Computed values

## MoTiTe4 [P2/m]
rev-vdW-DF2 results
calculated density: 7.097 g/cm3
average nearest-neighbor distance: 2.751 Å
lattice parameter a: 6.317 Å
cell parameter along the b axis: 3.647 Å
lattice parameter c: 6.644 Å
angle β between the conventional lattice vectors a and c: 90.35 degrees